Task: estimate the DFT-r2SCAN result for NiVBi2O8 in Imm2.
Answer: net magnetic moment μ 0.00 μB/atom

Q: What does DFT-PBEsol give for hexagonal Mg14NaNb in P-6m2, #187 ((11-20) biaxial strain, ε = +1.5%)?
A: The average DOS within approximately ±0.4 eV of the Fermi level is 0.553 states/eV per atom and the half-trace of the in-plane stress tensor (compression negative) is 0.976 GPa.

Task: estimate the SCAN result for cubic EuTe in Fm-3m, #225.
Answer: net magnetic moment μ 3.50 μB/atom

Task: estimate the rigid-ion Morse (force field) result for tetragonal ordered BaZr0.5Ti0.5O3 in P4/mmm, #123 (+1% uniaxial deformation along [110]).
Answer: E_strained − E_unstrained 1.045 meV atom⁻¹ and uniaxial tensile stress (negative in compression) 2.410 GPa